Computed values

hexagonal WC (P-6m2), Cl at an interstitial site (Cl_{i}), another low site, Cl takes a site of C and pushes that atom out, Cl next to 6 W and 9 C, host C displaced off the lattice sites, 0.05 Å from the nearest ideal C site / r2SCAN (remark: not checked against measurements; the small cell strains the interstitial, raising its energy) / ZPE-uncorrected site energy measured from the r2SCAN-preferred chlorine site (coordination of 6 W and 9 C, host carbon displaced off the lattice sites) 0.12 eV
hexagonal TaSi2 (P6222), S at an interstitial site (S_{i}), another low site, S next to 4 Si and 3 Ta, host Si displaced off the lattice sites, 0.83 Å from the nearest ideal Si site / r2SCAN (remark: not checked against measurements) / relative energy above the r2SCAN lowest-energy site, where S has 3 Si and 4 Ta nearest neighbors and host Si atoms are relaxed off their lattice sites, no ZPE 0.15 eV
hexagonal TaN (P-62m), P at an interstitial site (P_{i}), another low site, P takes a site of N and pushes that atom out, P next to 5 Ta and 3 N, host N displaced off the lattice sites, 0.19 Å from the nearest ideal N site / PBEsol on rescaled r2SCAN geometries (remark: not checked against measurements; the small cell strains the interstitial, raising its energy) / relative energy above the r2SCAN lowest-energy site, where P has 5 N and 5 Ta nearest neighbors and host N atoms are relaxed off their lattice sites, no ZPE 0.17 eV
orthorhombic MoN (Pnma), B at an interstitial site (B_{i}), another low site, B takes a site of N and pushes that atom out, B next to 6 Mo, host N displaced off the lattice sites, 0.07 Å from the nearest ideal N site / RPBE on rescaled r2SCAN geometries (remark: not checked against measurements) / ΔE vs. r2SCAN ground-state site (B coordinated by 1 N, off-site host N), excl. ZPE -0.11 eV